amorphous gallium zinc oxide with an atomic Ga:Zn ratio of 5:1, Zn atom (bonded to 4 O; 3.74 Å from the defect) at an O vacancy (charge +2; the missing O was bonded to 2 Ga and 1 Zn; nearest metals Ga at 1.8 Å, Zn at 2.4 Å, Ga at 2.5 Å, Ga at 3.2 Å and Ga at 3.5 Å) by r2SCAN (remark: not checked against measurements; a learned potential made the glass; without the cell's charged background, about 0.2 eV higher per unit of positive charge; with the core hole its sign may differ) => initial-state Zn 1s binding-energy shift (relative to its element's mean in the defect-free film) -0.09 eV, initial-state Zn 1s binding-energy shift (relative to the same atom without the defect) 0.15 eV
dimerized Si(100)-(2×1) with one terminal Si-I bond per dimer atom, etch step (*Si)2(*SiI)SiI + NH3(g) → (*Si)2(*SiI)Si(NH2) + HI(g) (NH3 replacing I), 1.18 nm² cell by transition-state theory on HSE06-D3(BJ)//r2SCAN+rVV10 with a ωB97M-V cluster correction (remark: r2SCAN+rVV10 missed its lab check on barriers; a higher saddle may lie on the way; includes the strain of a crowded layer) => log10 of the rate of crossing the barrier in s⁻¹ (from the gas at 1 Torr, per free site, 25 °C) -9.6, log10 of the rate of crossing the barrier in s⁻¹ (from the gas at 1 Torr, per free site, 250 °C) -4.8, log10 of the rate of crossing the barrier in s⁻¹ (from the gas at 1 Torr, per free site, 600 °C) -2.1, log10 of the rate constant of crossing the barrier in s⁻¹ (from the adsorbed state, 25 °C) -3.2